DFT results

Q: What does r2SCAN give for NbMoO5 (P-1)?
A: The density is 4.61 g/cm³ and the cohesive energy is 6.21 eV/atom.